Computed values

niobium tin boride (Nb5SnB2) (I4/mcm)
functional: r2SCAN meta-GGA
lightness in the CIE L*a*b* color space: 77
a* coordinate in CIELAB color space: 2
yellowness (b*): 4
chroma in the CIE L*a*b* colour space: 4

intermetallic MgZr6Bi2 (P-62m)
functional: r2SCAN meta-GGA
unscreened Drude plasma energy: 2.38 eV
minimum unscreened plasma energy over polarizations: 1.80 eV
first (lowest) plasmon energy: 15.57 eV
solar energy absorption of an opaque layer: 47 %
T_vis of a 10 nm film: 26 %
hyperbolic bandwidth: 0.00 eV

SrRuSn4 (I4/mcm)
functional: r2SCAN meta-GGA
unscreened Drude plasma energy: 2.23 eV
minimum unscreened plasma energy over polarizations: 1.72 eV
first (lowest) plasmon energy: 13.57 eV
solar energy absorption of an opaque layer: 52 %
T_vis of a 10 nm film: 37 %
hyperbolic bandwidth: 0.10 eV

C29H33BNO2P (P1)
functional: r2SCAN+rVV10
electric field gradient Vzz at B: 1.28 ×10²¹ V/m²
B-site field-gradient asymmetry parameter: 0.27
size of the B NMR quadrupolar coupling CQ: 1.26 MHz
highest pure quadrupole resonance frequency of boron: 0.638 MHz
electric field gradient Vzz at P: -9.82 ×10²¹ V/m²
P-site field-gradient asymmetry parameter: 0.35

SrSO4 (P21/c)
functional: HSE06 hybrid DFT
calculated minimum direct energy gap: 8.02 eV
calculated fundamental gap including spin–orbit effects: 8.02 eV

intermetallic SrRhZn11 (C2/m)
functional: r2SCAN meta-GGA
plasma energy ħω_p: 4.80 eV
rms Fermi velocity ⟨v_F²⟩^(1/2): 6.20 ×10⁵ m/s
λ × ρ0: 14.6 ×10⁻¹⁶ Ω m²
minimum plasma frequency: 3.66 eV
largest principal value of ωp: 5.54 eV
ρλ product along the best axis: 11.9 ×10⁻¹⁶ Ω m²

Ba2CuO2I2 (I4/mmm)
functional: r2SCAN+rVV10
ΔE to next VB (same spin): 0.00 eV

TiNb3Ge2C2 (P3m1)
functional: r2SCAN meta-GGA
nearest-neighbour Ti–C distance: 2.15 angstrom
nearest-neighbour Nb–C distance: 2.19 angstrom
nearest-neighbour Ti–Ge distance: 2.71 angstrom
nearest-neighbour Nb–Ge distance: 2.72 angstrom

RaAtF (P4/nmm)
functional: r2SCAN shifted to the HSE06 gap + spin-orbit coupling
optical absorption edge at 1 μm⁻¹ (direct transitions only): 3.40 eV
calculated absorption threshold measured from the band-gap energy: 0.14 eV
optical absorption edge at 10 μm⁻¹ (direct transitions only): 4.52 eV
α_dir(589 nm): 0.00 per μm
limiting efficiency of a 0.5-micrometre-thick solar cell based on the direct absorption spectrum: 1.9 %

aluminum chromium oxide (Al4Cr2O9) (P-3c1)
functional: r2SCAN+U shifted to the HSE06 gap
static refractive index n(0): 1.89
electronic part of the relative permittivity (εel): 3.56
refractive index n (λ = 589 nm): 1.91
optical birefringence (λ → ∞): 0.008
birefringence at 589 nm: 0.008
Abbe no.: 47

intermetallic La3PtIn (C2/m)
functional: r2SCAN meta-GGA
shear modulus: 13.2 GPa
Young's modulus: 35.5 GPa
transverse contraction ratio: 0.34
volumetric mass density: 7.46 g/cm³
bulk modulus: 36.8 GPa
elastic anisotropy index Aᵁ: 3.1

La8RhAg2 (C2/m)
functional: r2SCAN meta-GGA
remark: metallic, and in good metals electrons carry most of the heat
bulk modulus divided by modulus of rigidity: 3.23
longitudinal sound velocity vL: 2.70 km/s
sound velocity vT (shear mode): 1.27 km/s
average speed of sound: 1.42 km/s
characteristic Debye temperature Θ: 134 K
minimum lattice thermal conductivity: 0.29 W/mK

Mg2In3Sn2 (P-1)
functional: r2SCAN meta-GGA
DOS at the Fermi level (SOC included): 0.42 per eV per atom

NaLi(NO3)2 (C2/c)
functional: r2SCAN meta-GGA
effective mass of conduction electrons along a direction inclined 17° to the reciprocal lattice vector a*: 1.4 m₀
electron m* (∥ b): 2.3 m₀
electron effective mass along a direction 17° from [001]: 7.2 m₀

Ti2FeNiPd2Al2 (P-4m2)
functional: r2SCAN meta-GGA
electric field gradient Vzz at Al: -0.29 ×10²¹ V/m²
Al-site field-gradient asymmetry parameter: 0.82
size of the Al NMR quadrupolar coupling CQ: 1.03 MHz
highest pure quadrupole resonance frequency of aluminum: 0.281 MHz

SrTaON2 (C2/m)
functional: r2SCAN meta-GGA
energy spacing of the two uppermost valence bands: 0.00 eV

Rb2MoSe2S (C2/m)
functional: r2SCAN+rVV10
DOS effective mass md* of the conduction band: 6.3 m₀
conduction-band effective DOS at 300 K: 3.9e+20 cm^-3
E(next same-spin CB) − E(lowest CB): 0.00 eV
hole effective mass: 3.0 m₀
m*_DOS,h: 3.4 m₀
300 K effective density of valence-band states NV: 1.6e+20 cm^-3

barium strontium arsenide (Ba2Sr3As4) (P21/c)
functional: r2SCAN+rVV10
ΔHf: -1.38 eV atom⁻¹

bismuth chromium protactinium oxide (Bi2CrPaO6) (P1)
functional: r2SCAN+U
DOS effective mass md* of the conduction band: 5.9 m₀
conduction-band effective DOS at 300 K: 3.6e+20 cm^-3
E(next same-spin CB) − E(lowest CB): 0.04 eV
hole effective mass: 3.5 m₀
m*_DOS,h: 9.2 m₀
300 K effective density of valence-band states NV: 7e+20 cm^-3

Ta2Rh4Zn3 (C2/m)
functional: r2SCAN meta-GGA
average QTAIM charge of Ta: 1.44 e
average QTAIM charge of Rh: -0.85 e
average QTAIM charge of Zn: 0.18 e

palladium silver antimonide (Pd5Ag2Sb) (I4/mmm)
functional: r2SCAN meta-GGA
average volume of palladium atoms by Bader partitioning: 16.0 Å³
average volume of silver atoms by Bader partitioning: 16.0 Å³
average volume of antimony atoms by Bader partitioning: 16.7 Å³

(N2H6)Cl2 (Pa-3)
functional: r2SCAN+rVV10
size of the H NMR quadrupolar coupling CQ: 0.155 MHz
highest pure quadrupole resonance frequency of hydrogen: 0.119 MHz
electric field gradient Vzz at Cl: -2.47 ×10²¹ V/m²
Cl-site field-gradient asymmetry parameter: 0.00
size of the Cl NMR quadrupolar coupling CQ: 4.88 MHz
highest pure quadrupole resonance frequency of chlorine: 2.44 MHz

intermetallic Rh5Pt3 (P4/mmm)
functional: r2SCAN meta-GGA
volume scaling exponent of the magnetic moment: 14.0
bulk modulus: 269 GPa

KIBrF (R3m)
functional: r2SCAN+rVV10
E above hull: 59 meV per atom
cohesive energy Ec: 2.67 eV atom⁻¹
volumetric mass density: 3.42 g/cm³
E_form (SOC): -1.489 eV atom⁻¹